Simulation summary

HSE06 gives interstitial As in 3R-MoS2 a d_min(As–S), q = +3 of 2.37 Å, a d_min(As–S), q = +2 of 2.30 Å, a d_min(As–S), q = +1 of 2.26 Å and a d_min(As–S), q = -1 of 1.99 Å.

HSE06 gives interstitial As in tungstenite (WS2) in #194 a d_min(As–S), q = +2 of 2.46 Å, a d_min(As–S), q = +1 of 2.49 Å and a d_min(As–S), q = -1 of 2.05 Å.